Simulation summary

compound & space group & theory & electronic density of states near the Fermi level (within about 0.2 eV) [states/eV per atom] \\
\hline
Ga$_{4}$Pt$_{2}$Mg$_{3}$ & C2/m, #12 & TPSS & 0.271 \\